A Ga atom (bonded to 4 O at 1.83 to 1.87 Å) (the 2nd highest in coupling of 3 such) in amorphous GaZnO_x (Ga/Zn = 2/1) (melt-quench model no. 4, without defects) was studied in HSE06 on r²SCAN geometries (remark: such values missed their lab check; a learned potential made the glass), where its nuclear quadrupole coupling constant C_Q of ⁷¹Ga equals 11.7 MHz. Within PBEsol on HSE06 geometries, Re_{Si} in 4H-silicon carbide (4H polytype, charge +2, spin 1/2, on the quasi-cubic site of Si, about C1 symmetry, nucleus: Si with 4 C at 1.86 to 1.93 Å, 3.11 Å from the atom with the most spin) is found to have an atomic spin population (Voronoi partitioning) of 0.015 electrons.